- amorphous Ta2O5 with 4.7 OH groups/nm², C atom (in C8H19N2Ta; bonded to N and 3 C) of the adsorbed product of the step O-H* + O-Ta(NtBu)(NEt2)2* → (O)2Ta(NtBu)(NEt2)* + HNEt2 (earlier: Ta(NtBu)(NEt2)3 binds at O-H and loses NEt2 as HNEt2), surface coverage 0.79 nm⁻²: r2SCAN+rVV10 (remark: one small patch, and a learned potential made the glass; the surface is metastable, as it has a lower form; the product may have lower forms) length of the C–N bond 1.44 angstrom, interatomic distance between bonded C atoms 1.53 angstrom, z coordinate relative to the highest non-hydrogen atom of the slab without adsorbate 1.4 angstrom
- a-InZnO (In:Zn = 2:1), O atom (bonded to 2 In and 2 Zn; 2.72 Å from the defect) at an O vacancy holding two H (charge +2; as one H on metal and a hydroxyl; the missing O was bonded to 4 In; nearest metals In at 1.9 Å, In at 2.4 Å, In at 2.5 Å, In at 2.9 Å and Zn at 3.5 Å): HSE06 on r2SCAN geometries (remark: such values missed their lab check; a learned potential made the glass) C_Q (e²qQ/h) of ¹⁷O 4.14 MHz
- Pca2₁ Hf0.5Zr0.5O2 with 3.12% Ba on cation sites, compensated by vacancies on 1.56% of O sites, ε = -3% (biaxial), (001) film, Zr16Hf15BaO63 SQS supercell, uniform P reversal, oxygen moving across the cation planes via a Pbcm structure: r2SCAN+rVV10 (remark: this method missed its lab check; real films switch at far lower fields) ideal coercive field from the steepest point of the switching energy profile, forward 17.0 MV/cm, Ec (intrinsic, max. path slope, backward) 18.5 MV/cm
- α-cristobalite SiO2(101) surface with 4.9 single silanols/nm², etch step (*O)HfF3 + H2O(g) → *OH + HfF3(OH)(g) (H2O breaking the last Hf-O back bond; once the site has reacted with 2 HF; Hf in place of the reacting Si atom; the site also has a dative bond to *OH), computational cell spanning 1.63 nm² in the surface plane: HSE06-D3(BJ)//r2SCAN+rVV10 (remark: the reference surface relaxed to a lower form) computed E_gap (thin slab, incl. surface states, before reaction) 7.76 eV, vacuum-referenced highest occupied eigenvalue of the slab prior to the step -9.44 eV, slab LUMO energy vs. vacuum before the reaction step -1.68 eV, computed electronic band gap of the thin slab model at the end of the step, including surface states, with any evolved gas removed 7.59 eV, E_HOMO − E_vac of the slab (after the step, any gaseous product desorbed) -9.07 eV, position of the slab's lowest empty electronic level after the step and loss of any gaseous product (vacuum level set to zero) -1.47 eV
- HCOOH adsorbed on fluorinated bixbyite Y2O3(111), with 3.1 bridging F per nm², coverage 0.52 per nm², intact: RPBE-D3//r2SCAN+rVV10 (remark: not checked against measurements; at best metastable, as a reacted form is lower in r2SCAN+rVV10) adsorbate binding energy Eb (more negative = stronger binding) -0.76 eV
- CdTe (cadmium telluride), Te-site I (I_Te), charge +1, atom: Te with 4 Cd at 2.79 to 2.86 Å, 4.7 Å from the defect: PBEsol ΔSCF on r2SCAN geometries (remark: such values missed their lab check, which had only other elements) change in tellurium 3d binding energy from its perfect-crystal value 0.29 eV
- a-GaZnO (Ga:Zn = 5:1), Ga atom (neighbours O at 1.88, 1.92, 1.93, 1.94 and 1.97 Å; nearest metal Ga at 2.79 Å; 2.29 Å from the defect) at interstitial H (charge +1; as a hydroxyl; nearest metals Ga at 2.3 Å, Ga at 2.3 Å, Ga at 2.5 Å, Ga at 3.3 Å and Ga at 3.3 Å): LAK ΔSCF on r2SCAN geometries (remark: not checked against measurements; a learned potential made the glass; without the cell's charged background, about 0.2 eV higher per unit of positive charge) EB(Ga 2p) − ⟨EB(Ga 2p, defect-free film)⟩ 0.33 eV
- a single Sn adatom on Si(111), with one F on each top Si atom: r2SCAN+rVV10 (remark: this method missed its lab check on metal adatoms; a lower site may have been missed; the adatom is metastable, as it's lower once it enters or rearranges the surface; an idealized termination) E_ads (vs. isolated atom, negative = bound) -0.984 eV
- 4H-silicon carbide, F–Ge complex (F_C–Ge_Si), 4H polytype, charge +3, on the C site with 4 Si at 1.88 to 1.90 Å and the Si site with 4 C at 1.89 to 1.90 Å, atom: C with 3 Si at 1.88 to 1.93 Å and 1 Ge at 1.89 Å, 1.9 Å from the defect: r2SCAN ΔSCF (remark: such values missed their lab check) C 1s core-level shift relative to the same site in the perfect crystal 1.53 eV, C 1s core-level binding energy shift relative to the average over C sites in the perfect crystal 1.55 eV, initial-state component of the carbon 1s XPS chemical shift, referenced to the same crystallographic site in the defect-free host 1.66 eV, final-state term of the C 1s CLS (referenced to the equivalent site in the defect-free bulk) -0.13 eV
- RuAl (Pm-3m), Ti migration by the vacancy mechanism, starting from Ti on Ru's site and a vacancy of Ru, whose lowest pair has Ti moved to Al's site: PBEsol on r2SCAN geometries (remark: not checked against measurements; the host rearranges differently round the pair and the lone vacancy) vacancy–solute binding energy, positive for attraction 0.53 eV
- a-GaZnO (Ga:Zn = 1:2), Ga atom (bonded to 4 O at 1.82 to 1.86 Å) (the lower in coupling of 2 such), melt-quench model no. 7, without defects: HSE06 on r2SCAN geometries (remark: such values missed their lab check; a learned potential made the glass) ⁷¹Ga C_Q 9.5 MHz
- free-standing wurtzite (P6_3mc) ZnO(0001) slab with 7 cation layers, 2 × 2, OH⁻ and H⁺ adsorbed on the positive and negative faces respectively, 2 of each per cell, 1 Mg for Zn per 36 Å² cell in the outermost cation layer on the negative side: LDA on r2SCAN+rVV10 geometries (remark: not checked against measurements; sensitive to the arrangement of H) ΔE_vac(doped) − ΔE_vac(undoped) with ΔE_vac taken as positive minus negative polar face 0.08 eV
- amorphous In-Ga-Zn oxide (In:Ga:Zn = 1:1:2), O atom (bonded to 2 Ga and 1 Zn; 3.14 Å from the defect) at an O vacancy (charge 0; the missing O was bonded to 1 In and 2 Zn; nearest metals Zn at 1.6 Å, Zn at 1.6 Å, In at 2.1 Å, Zn at 2.8 Å and In at 3.0 Å): r2SCAN (remark: not checked against measurements; a learned potential made the glass; with the core hole its sign may differ) O 1s binding energy shift in the initial-state approximation, relative to the O mean in the pristine film -0.01 eV, defect-induced initial-state shift in the O 1s binding energy of the same atom -0.05 eV
- gaseous AsH2(SMe), name: (methanethiolato)arsine: binary-encounter-Bethe (BEB) theory on G0W0 levels//ωB97X-D3(BJ) (remark: not checked against measurements) σ_ion (total, electron impact, 10 eV) 0.168 Å², σ_ion (total, electron impact, 12 eV) 1.06 Å², σ_ion (total, electron impact, 15 eV) 2.77 Å², σ_ion (total, electron impact, 20 eV) 5.78 Å², σ_ion (total, electron impact, 30 eV) 9.64 Å², σ_ion (total, electron impact, 50 eV) 12.1 Å²
- free-standing (100) slab of polar orthorhombic (Pca21) Hf0.5Zr0.5O2 with 6 cation layers, c as the polar axis, Hf and Zr alternating plane by plane, 2 O removed from each face of the 26 Å² slab cell with 2 F added for each one: PBEsol on r2SCAN+rVV10 geometries (remark: not checked against measurements; the bare film is only metastable) reaction energy relative to the bare film per O replaced by 2 F, consuming HF and releasing H2O (negative if favorable) -2.045 eV
- monoclinic HfO2 (P21/c), La on Hf's site next to Zr on Hf's site, net spin 1 μB at charge 0 and 0 μB at charge -1: DD-r2SCAN (remark: from an extrapolated curve; such values missed their lab check) Franck–Condon shift dFC in charge state 0, from the geometry of charge state -1 1.21 eV, Huang–Rhys factor S for relaxation in charge state 0 from the geometry of charge state -1 39
- dangling bond on a Ga atom bonded to three N, with Cl added, near the interface of SiO2 on the polar orientations of GaN, 0.6 Å deep in GaN, interface 1, Ga-face (0001) GaN/SiO2: HSE06 (remark: one site in one model; one charge is only metastable; a lower structure may be missing; the passivant doesn't stay bonded at the defect; the defect moves or rebonds away from this site; this method missed its lab check) Et − Ev (0/-1), GaN 3.53 eV
- thermal atomic layer deposition of Rh on Rh(100) using CpRh(CO)2 and H2, doses: 10 Pa for 2 s then 100 Pa for 10 s, with 5 s purges: a mean-field microkinetic model on r2SCAN+rVV10//rev-vdW-DF2 (worse than guessing on published processes) (remark: this model missed its lab check; the precursor already loosens a ligand as it lands; the model has no sink for the precursor's carbon, so any that stays limits growth; no growth of Rh; that may be false, as this functional puts deposition too far uphill) net areal density of Rh atoms added per cycle at 100 °C 0.14 atoms/nm², net areal density of Rh atoms added per cycle at 200 °C 0.11 atoms/nm²
- a-InGaO (In:Ga = 1:1), metal atom (of those within 4 Å) whose 1s level changes most at an O vacancy (charge +2): r2SCAN (remark: such values missed their lab check, which had only other elements; a learned potential made the glass; some sites aren't minima in HSE06; some sites include a lasting rearrangement of the glass) mean magnitude of the ¹¹⁵In quadrupolar coupling constant C_Q over 27 sites where that atom is In 243 MHz, min abs(C_Q) for ¹¹⁵In over 27 sites where that atom is In 99 MHz, highest absolute value of C_Q(¹¹⁵In) across 27 sites occupied by indium 394 MHz, 1σ spread in the magnitude of C_Q(¹¹⁵In) across 27 In sites 70 MHz, average absolute ¹¹⁵In quadrupole coupling constant C_Q for the 4 sites where In is bonded to 4 O 287 MHz, average absolute ¹¹⁵In quadrupole coupling constant C_Q for the 16 sites where In is bonded to 5 O 231 MHz
- monoclinic BiSbTe3 (P2/m), Sb-site Ru (Ru_Sb), ordered alloy, chemical potentials referenced to the elemental phases: rev-vdW-DF2 with HSE06 band edges (remark: an unsure finite-size correction; not checked against measurements) formation energy (EF = Eg/2) 0.97 eV, defect charge state q (EF at midgap) -1 e
- tetragonal Ti2CN (I41/amd), Ti-site Hf (Hf_Ti), ordered phase of the alloy: r2SCAN (remark: not checked against measurements) Hf impurity formation energy, referenced to bulk Hf and bulk Ti 0.29 eV
- SiH2I2* dissociation into SiH2I* and I* on Si-terminated NiSi2(111) with 15.6 preadsorbed Ni atoms per nm², 1.15 nm² of surface per periodic cell: rev-vdW-DF2 (remark: this method missed its lab check on clean surfaces' barriers) reverse barrier height, Eb,rev, from products at infinite separation on the surface 0.78 eV, transition-state energy relative to the gas-phase reactant -2.59 eV
- gas-phase dissociative ionization e⁻ + Co(EtCp)F → CoF + EtCp⁺ + 2 e⁻: B2GP-PLYP-D3(BJ)//ωB97X-D3(BJ) (remark: not checked against measurements; a ground state's spin is unsure) thermodynamic energy threshold E_thr at 0 K 11.50 eV
- wurtzite GaN (P63mc), Mn on Ga's site next to Si on Ga's site, charge 0, spin 5/2, about Cs symmetry, nucleus: Ga with 4 N at 1.91 to 1.96 Å, 3.18 Å from the atom with the most spin: r2SCAN on HSE06 geometries ⁶⁹Ga quadrupole coupling constant -10.5 MHz, net spin within the atom's Voronoi cell 0.010 electrons
- isolated Ag adatom on Re(0001): RPBE (remark: the same calculation in r2SCAN+rVV10 missed its lab check on metal adatoms) E_ads (vs. isolated atom, negative = bound) -2.191 eV
- interstitial Cu near the interface of SiO2 on Si3N4, 0.5 Å into the amorphous SiO2 from interface 2, bonded to 2 N + 2 O at charge +2, bonded to 1 N + 1 O + 2 Si at charge -1: HISS (remark: one site in one model; shallow levels aren't counted; its depth differs with its charge) stable charge state q at EF = EV (amorphous Si3N4) 1 e, q at EF = E_CBM of amorphous Si3N4 -1 e
- clean Ta-terminated θ-TaN(0001), ordered monolayer of the thiol C12H26S (R-SH → RS* + ½ H2, R = dodecyl), 4.48 molecules/nm², 1 per cell: r2SCAN+rVV10 on rev-vdW-DF2 geometries (remark: not checked against measurements; the uncoated surface has a lower, rebuilt form) monolayer formation energy per molecule from the uncoated substrate and the vapor (negative values favorable) -4.17 eV
- bare rutile GeO2(110), ordered monolayer of the alcohol C10H5F17O (R-OH → RO* + H*, R = 1H,1H,2H,2H-perfluorodecyl, H* on a surface anion), 2.24 molecules per nm², 2 per cell: rev-vdW-DF2 (remark: sensitive to the slab's thickness) gauche defect count of the molecular tails 1 per cell, ⟨N_bonds⟩ (molecule–surface) 1 per molecule, average length of the bonds between the molecule's oxygen and surface germanium 1.86 angstrom
- amorphous multicomponent oxide with In, Ga and Zn cations in a mole ratio of 2:1:3, O atom (neighbours In at 2.15 Å (which has 6 O), In at 2.18 Å (6 O), In at 2.22 Å (6 O), In at 2.28 Å (5 O)), quenched sample no. 3, free of defects, convolved with a 1 eV broadening function, energies calibrated on the observed peak of ZnO: r2SCAN with a full core hole (remark: not checked against measurements; a learned potential made the glass) maximum cross-section σ_max of the 1st of 5 O K-edge absorption peaks 1.02 Mb, O K-edge absorption cross section at the 2nd of 5 peaks 0.94 Mb, O K-edge XANES peak cross-section (peak 3 of 5) 0.65 Mb, O K-edge XAS peak cross-section (peak 4 of 5) 0.64 Mb, O K-edge XAS peak cross-section (peak 5 of 5) 0.42 Mb
- a-InZnO (In:Zn = 1:2), Zn atom (bonded to 4 O; 3.38 Å from the defect) at an O vacancy holding one H (charge -1; as H on metal; the missing O was bonded to 5 Zn; nearest metals Zn at 1.8 Å, Zn at 1.9 Å, Zn at 2.1 Å, Zn at 2.2 Å and Zn at 2.3 Å): LAK on r2SCAN geometries (remark: such values missed their lab check; a learned potential made the glass; it may ionize in a larger cell; metals trap two of the electrons, and in HSE06 such forms are almost never as stable as charge +1; the sign means little, as η is near 1) ⁶⁷Zn NMR quadrupolar coupling parameter C_Q -12.9 MHz
- a-GaZnO (Ga:Zn = 2:1), H atom (of a hydroxyl; nearest O at 0.973 and 1.98 Å; its O has Zn at 1.93 Å (which has 4 O), Ga at 1.94 Å (6 O)) at interstitial H (charge -1; as a hydroxyl; nearest metals Zn at 2.3 Å, Ga at 2.4 Å, Zn at 2.9 Å, Ga at 2.9 Å and Ga at 3.1 Å): LAK on r2SCAN geometries (remark: such values missed their lab check, which had only other elements; a learned potential made the glass; metals trap two of the electrons; includes a lasting rearrangement of the glass) ²H QCC (C_Q) 0.269 MHz, quadrupolar asymmetry 0.09
- oxidative addition Rh(CH2CHCH2)(CO)(g) + N2H4(g) → Rh(CH2CHCH2)(NH2)2(CO)(g): r2SCAN-D4//ωB97X-D3(BJ) (remark: the same calculation in ωB97M-V missed its lab check on transition metals' reaction enthalpies; a species has a lower, rearranged form) enthalpy change of the reaction at 298 K -146.6 kJ mol⁻¹